Formula  Space group  System  Functional  Remark  Result
Zr4S7Te  R3m  -  r²SCAN  -  lowest zone-center optical phonon frequency (negative if imaginary) 57.16 1/cm
Zr3SeS2H3Cl3  Cm  -  r²SCAN  doubtful: it includes the strain energy of another functional's geometry  formation energy referenced to the R3m phases of ZrSHCl and ZrSeHCl -0.040 meV/atom
delta-AuSn  P63/mmc  +1% uniaxial strain along [1-100]  HSE06  -  lowest zone-center optical phonon frequency (negative if imaginary) 51.68 1/cm
SeAsPO6F2  P3  -  rVV10  -  harmonic average of the effective mass of holes over crystal directions 3.888 m₀; Hill shear modulus 17.74 GPa; polycrystalline Young's modulus (Hill) 44.13 GPa; frequency of the highest optical mode at Γ in the computed cell 948.1 1/cm; formation energy referenced to the P-3 phases of SeP2O6F2 and SeAs2O6F2 2.153 meV/atom; ν_VRH 0.244
Mo4W5  P-3m1  +1.5% [1-100]/[0001] shear strain  CHGNet 0.3.0 (machine-learned potential)  without LO-TO splitting  highest optical phonon frequency at Γ 158 1/cm
V5Ni  P2/m  +1% biaxial strain in the (001) plane  HISS  -  average volume per atom 13 Å3/atom
W2Mo  Fmmm  -  HSE06  -  electronic DOS in a window of about ±0.2 eV centered on the Fermi energy 0.334 states/eV per atom; average Fermi velocity 9.418 10⁵ m/s
InAlGa2TeSe3  Cm  +0.8% isotropic strain within the (100) plane  rVV10  -  lowest zone-center optical phonon frequency (negative if imaginary) 44.41 1/cm
SrIrGe2  R-3m  -  MACE-MPA-0 (machine-learned potential)  without LO-TO splitting  highest optical phonon frequency at Γ 170 1/cm
Al2Si2S5O  Cm  -  HSE06  -  formation energy -1.1 eV atom⁻¹
Mg3AuAg2  P4/mmm  -  r²SCAN+SOC  -  average volume per atom 18 Å3/atom
TiW2N3  Cm  -  PBEsol  -  computed E_gap 0.0 eV